rev-vdW-DF2 predicts that an ordered monolayer of the thiol C6H5F9S (R-SH → RS* + H*, R = 1H,1H,2H,2H-perfluorohexyl, H* on a surface anion) on pristine α-Al2O3(0001) (surface density 2.04 molecules per nm², 2 in each cell) (remark: this kind of calculation missed its lab check; such tilts were far too large) has an average angle between the molecular tails and the surface normal of 57 degrees.

rev-vdW-DF2 gives an ordered monolayer of the thiol C8H18S (R-SH → RS* + ½ H2, R = octyl) on bare (100)-oriented copper surface (surface density 5.26 molecules per nm², 2 in each cell) (remark: this kind of calculation missed its lab check; without the metal adatoms that real thiolates bind; such tilts were far too large) an average angle between the molecular tails and the surface normal of 30.5 degrees.

rev-vdW-DF2 gives an ordered monolayer of the carboxylic acid C13H10O2 (R-COOH → RCOO* + H*, R = biphenyl-4-yl, H* on a surface anion) on pristine m-HfO2(-111) (surface density 4.58 molecules per nm², 2 in each cell) (remark: this kind of calculation missed its lab check; such tilts were far too large) an average angle between the molecular tails and the surface normal of 18.5 degrees.